Computed values

CsRbHCl [R3m, rhombohedral], +1.6% biaxial strain in the (0001) plane, other dimensions held / HSE06 / lowest optical phonon at the zone centre (negative if imaginary) 44.85 cm⁻¹
BiSI [P21/m] / MACE-MPA-0+D3(BJ) (machine-learned potential) (remark: doubtful: it relaxed to a cell whose proportions differ from the given one's by over 8%) / lowest optical phonon at the zone centre (negative if imaginary) 42.85 cm⁻¹
Mg$_2$CdHgSe$_4$ [Pm, monoclinic], +0.5% biaxial strain in the (100) plane / PBEsol / lowest optical phonon at the zone centre (negative if imaginary) 21.26 cm⁻¹
Ag$_2$GeTe$_2$Se [Cmc2$_1$, orthorhombic] / PBEsol / lowest optical phonon at the zone centre (negative if imaginary) 21.24 cm⁻¹
HfS$_3$ [P2$_1$/m, monoclinic], +3.6% shear strain between [100] and [010] / r2SCAN+D3(BJ) / lowest optical phonon at the zone centre (negative if imaginary) 72.44 cm⁻¹
fluorite-type AuIn$_2$ / PBEsol+SOC / lowest optical phonon at the zone centre (negative if imaginary) 118.6 cm⁻¹
Al7P2Sb5 [R3m] / r2SCAN / lowest optical phonon at the zone centre (negative if imaginary) 34.60 cm⁻¹ / mean lattice thermal conductivity at 300 K 24.78 W/(m K) / lattice thermal conductivity across the c axis at 300 K 27.79 W/(m K) / mean lattice thermal conductivity at 300 K with a single isotope of each element 25.24 W/(m K)
CsZnAs [P4/nmm] / PET-OMAD-S (machine-learned potential) / lowest optical phonon at the zone centre (negative if imaginary) 61.16 cm⁻¹
YZrAs [P4/nmm, tetragonal] / PBEsol / lowest optical phonon at the zone centre (negative if imaginary) 114.4 cm⁻¹ / resistivity from phonons at 300 K (in the basal plane) 32.72 μΩ cm / resistivity from phonons at 300 K (along c) 109.3 μΩ cm / electron-phonon coupling constant λ 0.434 / electrons' mean free path at 300 K 3.505 nm
alpha-PbO2-type SnO2 [Pbcn] / r2SCAN / lowest optical phonon at the zone centre (negative if imaginary) 144.4 cm⁻¹ / mean lattice thermal conductivity at 300 K 27.64 W/(m K) / mean lattice thermal conductivity at 300 K with a single isotope of each element 28.67 W/(m K); vs observed: SnO2 (P42/mnm): thermal conductivity = 0.302 W/(cm K) (ceramic, 310.5 K, 98 wt% SnO2, bulk density 6.56 g/cm3)
Heusler ZrNi$_2$In [Fm$\bar{3}$m, cubic] / AM05 / lowest optical phonon at the zone centre (negative if imaginary) 109.3 cm⁻¹
Hf3Se2 [I4/mmm] / LDA / lowest optical phonon at the zone centre (negative if imaginary) 73.13 cm⁻¹
HfTaCu [P4/nmm] / HSE06 / lowest optical phonon at the zone centre (negative if imaginary) 70.77 cm⁻¹
HfZr$_3$Hg$_2$ [P4mm, tetragonal], on the lattice of HfZr3Pt2 / HSE06 / lowest optical phonon at the zone centre (negative if imaginary) 81.94 cm⁻¹
SrPt3In2 [P6/mmm], on the lattice of SrPt3Al2 / PET-MAD-S 1.6 (machine-learned potential) / lowest optical phonon at the zone centre (negative if imaginary) 38.61 cm⁻¹
InGaS2 [I4/mcm] / PBEsol / lowest optical phonon at the zone centre (negative if imaginary) 41.60 cm⁻¹
delafossite YCuO$_2$ [R$\bar{3}$m, rhombohedral], +1% biaxial strain in the (11-20) plane / PBEsol / lowest optical phonon at the zone centre (negative if imaginary) 123.7 cm⁻¹ / mean electronic relative permittivity 5.036 / long-wavelength refractive index (mean over directions) 2.244
Ti$_3$Ir$_2$NiAl$_3$ [P$\bar{6}$2m, hexagonal] / MACE-MPA-0 (machine-learned potential) / lowest optical phonon at the zone centre (negative if imaginary) 67.61 cm⁻¹
NbMnFeSn [F$\bar{4}$3m, cubic] / PET-OMat-S (machine-learned potential) / lowest optical phonon at the zone centre (negative if imaginary) 173.0 cm⁻¹
Mg$_2$AsP$_7$ [P1, triclinic], -2% biaxial strain in the (001) plane / PET-MAD-S 1.6 (machine-learned potential) / lowest optical phonon at the zone centre (negative if imaginary) 112.0 cm⁻¹
BaMg2Cu2 [I4/mmm] / LDA / lowest optical phonon at the zone centre (negative if imaginary) 100.5 cm⁻¹
K$_2$ZnGeCl$_6$ [R3, rhombohedral] / PET-OMat-S (machine-learned potential) / lowest optical phonon at the zone centre (negative if imaginary) 32.97 cm⁻¹
Ba$_3$MoO$_6$ [C2/m, monoclinic], -1% biaxial strain in the (010) plane / r2SCAN / lowest optical phonon at the zone centre (negative if imaginary) 52.95 cm⁻¹ / mean electronic relative permittivity 4.486 / long-wavelength refractive index (mean over directions) 2.118
Na4CuI5 [Immm] / r2SCAN / lowest optical phonon at the zone centre (negative if imaginary) -81.66 cm⁻¹